Computed values

amorphous In-Zn oxide (In:Zn = 1:2), nearest metal to an H on metal at an O vacancy holding two H (charge 0) by HSE06 on r2SCAN geometries (remark: such values missed their lab check; a learned potential made the glass; some sites include a lasting rearrangement of the glass) => average magnitude of C_Q(⁶⁷Zn) over 13 such Zn sites 18.5 MHz, minimum magnitude of the ⁶⁷Zn quadrupolar coupling constant C_Q over 13 sites where that atom is Zn 8.3 MHz, highest absolute value of C_Q(⁶⁷Zn) across 13 Zn-occupied sites 29.5 MHz, 1σ dispersion in the magnitude of C_Q (e²qQ/h) for ⁶⁷Zn over 13 zinc sites 5.6 MHz, mean abs(C_Q) of ⁶⁷Zn over 9 sites coordinated by 3 O and 1 H 19.1 MHz, mean abs(C_Q) of ⁶⁷Zn over 3 sites coordinated by 4 O and 1 H 17.3 MHz
amorphous In-Ga-Zn oxide (In:Ga:Zn = 1:2:1), metal atom (of those within 4 Å) whose 1s level changes most at interstitial H (charge +1) by LAK on r2SCAN geometries (remark: such values missed their lab check; a learned potential made the glass; some sites include a lasting rearrangement of the glass) => average magnitude of C_Q(⁶⁷Zn) over 13 such Zn sites 27.1 MHz, minimum magnitude of the ⁶⁷Zn quadrupolar coupling constant C_Q over 13 sites where that atom is Zn 18.5 MHz, highest absolute value of C_Q(⁶⁷Zn) across 13 Zn-occupied sites 54.9 MHz, 1σ dispersion in the magnitude of C_Q (e²qQ/h) for ⁶⁷Zn over 13 zinc sites 10.1 MHz, arithmetic mean of the unsigned ⁷¹Ga quadrupole couplings C_Q (eQV_zz/h) at 9 such gallium sites 18.3 MHz, minimum absolute ⁷¹Ga quadrupolar coupling constant C_Q among 9 sites where that atom is Ga 11.9 MHz
amorphous indium zinc oxide with an atomic In:Zn ratio of 1:5, nearest metal to an H on metal at an O vacancy holding two H (charge +2) by LAK on r2SCAN geometries (remark: such values missed their lab check; a learned potential made the glass; some sites include a lasting rearrangement of the glass) => average magnitude of C_Q(⁶⁷Zn) over 5 such Zn sites 13.7 MHz, minimum magnitude of the ⁶⁷Zn quadrupolar coupling constant C_Q over 5 sites where that atom is Zn 6.6 MHz, highest absolute value of C_Q(⁶⁷Zn) across 5 Zn-occupied sites 22.8 MHz, 1σ dispersion in the magnitude of C_Q (e²qQ/h) for ⁶⁷Zn over 5 zinc sites 6.0 MHz